Formula & Space group & System & Theory & Remark & Directionally averaged hole effective mass (harmonic mean) [m0] \\
\hline
LaBaNaBr6 & P3, #143 & -0.5% biaxial strain parallel to (0001) & r2SCAN meta-GGA & doubtful & 0.905 \\